First-principles data

GaGe$_{3}$Ir$_{4}$Y$_{2}$ (P$\bar{4}$m2, tetragonal) | r2SCAN | states at the Fermi level: 0.56 per eV per atom
Cu$_{2}$In$_{2}$La (I4/mmm, tetragonal) | r2SCAN | states at the Fermi level: 0.53 per eV per atom
HfPd$_{2}$Zr (Pmc2$_{1}$, orthorhombic) | r2SCAN | states at the Fermi level: 0.73 per eV per atom
Pd$_{4}$Sb$_{3}$Sn (Imm2, orthorhombic) | r2SCAN | states at the Fermi level: 0.36 per eV per atom
Pt$_{3}$RhTa$_{4}$ (C2/m, monoclinic) | r2SCAN | states at the Fermi level: 0.56 per eV per atom
CuHf$_{4}$Ru (P4/mmm, tetragonal) | r2SCAN | states at the Fermi level: 0.67 per eV per atom
Sc2Pt2Ga3Si (Cm) | r2SCAN | states at the Fermi level: 0.24 per eV per atom
H$_{4}$Na$_{3}$Pt (Cmcm, orthorhombic) | r2SCAN | states at the Fermi level: 0.10 per eV per atom
Y2NiIr3Ge4 (P-4m2) | r2SCAN | states at the Fermi level: 0.45 per eV per atom
AlLa$_{2}$Sb$_{4}$ (P$\bar{4}$m2, tetragonal) | r2SCAN+rVV10 | states at the Fermi level: 0.26 per eV per atom
Y3Fe4Ge4 (C2/m) | r2SCAN | states at the Fermi level: 0.46 per eV per atom
Cs2LiNiCl6 (P-3m1) | r2SCAN+U+rVV10 | states at the Fermi level: 0.37 per eV per atom
Lu$_{5}$NiPb$_{3}$ (P6$_{3}$/mcm, hexagonal) | r2SCAN | states at the Fermi level: 0.65 per eV per atom
B4 Ni1 Tm1 (Pbam) | r2SCAN | states at the Fermi level: 0.29 per eV per atom
AlNb$_{2}$V$_{3}$ (P6$_{3}$/mmc, hexagonal) | r2SCAN | states at the Fermi level: 1.01 per eV per atom
YFeAl5 (P4/mmm) | r2SCAN | states at the Fermi level: 0.28 per eV per atom